According to r²SCAN, Ta replacing Si at the Σ = 5 (310)[001] symmetrical tilt grain boundary in C1 (fluorite) CoSi2 (boundary loaded with 1.12 solute atoms per nm²) (remark: not checked against measurements; a lower structure may exist) has a lowest segregation energy relative to the same kind of site in bulk CoSi2 (negative if bound) of -1.31 eV.